First-principles data

formula	symmetry	theory	static dielectric constant
GaInO3	#161	DFT (PBEsol)	14.9